Computed values

We ran HSE06 on the (100) surface plane of TbAgTe₂ (terbium silver telluride) (#113) (d_slab = 6.9 Å) (remark: not the ground state) and found that its ionization energy is 5.79 eV.
When the (100) surface plane of PbSnSe₂ (lead tin selenide) (#129) (d_slab = 6.5 Å) is calculated with r²SCAN, the ionization energy is 4.63 eV.
We ran HSE06 on the (001) surface plane of clinopyroxene FeCaGe₂O₆ (d_slab = 10.4 Å) (remark: doubtful: this k-mesh is coarse for a metal) and found that its ionization energy is 4.88 eV.
We ran HSE06 on the (010) surface plane of InAl₂As₃ (indium aluminum arsenide) (#9) (d_slab = 18.5 Å) and found that its ionization energy is 5.61 eV.
When the (112̄0) surface plane of KGdS₂ (potassium gadolinium sulfide) (#166) (d_slab = 4.0 Å) is calculated with r²SCAN, the ionization energy is 5.28 eV.
When the Ce_{Th} defect in a sheet of Th₂S₂SeH₂ (12.5% Ce-doped) is calculated with HSE06 (remark: doubtful), the ionization energy is 7.87 eV.
We ran HSE03 on the (010) surface plane of MgLu₂TiO₆ (magnesium lutetium titanium oxide) (#14) (d_slab = 5.5 Å) and found that its ionization energy is 6.60 eV.
We ran PBEsol on the (010) surface plane of Pb₂SnS₃ (lead tin sulfide) (#59) (d_slab = 12.4 Å) and found that its ionization energy is 3.99 eV.
When the (110) surface plane of K₂NiO₂ (potassium nickel oxide) (#139) (d_slab = 11.1 Å) is calculated with r²SCAN, the ionization energy is 4.26 eV.
We ran WC on the (112̄0) surface plane of MgCd₂ZnS₄ (magnesium cadmium zinc sulfide) (#160) (d_slab = 6.0 Å) and found that its ionization energy is 6.00 eV.
We ran r2SCAN+D4 on the (010) surface plane of Ga₃InN₃As (#8) (d_slab = 7.0 Å) and found that its ionization energy is 5.30 eV.
When the (112̄0) surface plane of Hg₃Cd₂S₂Te₃ (#160) (d_slab = 6.6 Å) is calculated with PBEsol, the ionization energy is 5.22 eV.
When the (100) surface plane of Rb₅Cl₄I (#12) (d_slab = 20.5 Å) is calculated with r²SCAN, the ionization energy is 4.59 eV.
When the (100) surface plane of Ga₅PAs₄ (#44) (d_slab = 4.0 Å) is calculated with r²SCAN, the ionization energy is 5.53 eV.
When the (100) surface plane of CsO₂Cl (#63) (d_slab = 9.7 Å) is calculated with PBEsol+D3, the ionization energy is 4.41 eV.
When a (100)-oriented film of MgK₂GeSe₄ (slab thickness of about 12 Å, indexed in the ordered cell, Se atoms nearest the surface replaced with Te) is calculated with HSE06, the ionization energy is 6.28 eV.
We ran PBEsol on the (100) surface of Hg5S3Se2 (C2) (4.7 Å film) and found that its ionization energy is 5.73 eV.
We ran HSE03 on a sheet of HfZrS2Se2 (C2/m) (3 layers) and found that its ionization energy is 6.36 eV.
When an atomically thin sheet of BiSnSbTe₄ is calculated with r²SCAN, the ionization energy is 5.09 eV.
We ran PBEsol+D3(BJ) on an atomically thin sheet of Sn₃Se₂S₄ and found that its ionization energy is 6.38 eV.
We ran HSE06 on the (010) surface plane of In₃Ga₂P₅ (indium gallium phosphide) (#44) (d_slab = 10.1 Å) and found that its ionization energy is 5.44 eV.
We ran HSE06 on the (112̄0) surface plane of KAuCl₂ (potassium gold chloride) (#194) (d_slab = 5.0 Å) and found that its ionization energy is 7.04 eV.
When the (112̄0) surface plane of RbZnP (rubidium zinc phosphide) (#187) (d_slab = 8.1 Å) is calculated with SG4, the ionization energy is 3.15 eV.
We ran PBEsol on the (100) surface plane of RbCl₃ (rubidium chloride) (#2) (d_slab = 5.5 Å) and found that its ionization energy is 6.89 eV.
We ran MGGAC on the (101̄0) surface plane of Al₃AsSb₂ (#186) (d_slab = 11.0 Å) and found that its ionization energy is 5.46 eV.
We ran PBEsol on the (112̄0) surface plane of AuCa₂O₂Br (#166) (d_slab = 3.8 Å) and found that its ionization energy is 4.36 eV.
We ran AM05 on the (112̄0) surface plane of barium metatantalate (#162) (d_slab = 10.7 Å) and found that its ionization energy is 6.79 eV.
We ran WC on the (112̄0) surface plane of HgGeSe (#156) (d_slab = 5.9 Å) and found that its ionization energy is 4.30 eV.
When the (112̄0) surface plane of SnSrTeO₆ (#149) (d_slab = 10.7 Å) is calculated with HISS+SOC, the ionization energy is 8.60 eV.
We ran HSEsol+SOC on the (010) surface plane of BaHOBr (#62) (d_slab = 6.5 Å) and found that its ionization energy is 6.54 eV.
We ran r²SCAN on the (100) surface plane of SrCaTe₄ (strontium calcium telluride) (#125) (d_slab = 10.3 Å) and found that its ionization energy is 5.07 eV.
We ran HSE06 on the (112̄0) surface plane of Ga₅NP₃As (#160) (d_slab = 3.8 Å) and found that its ionization energy is 6.22 eV.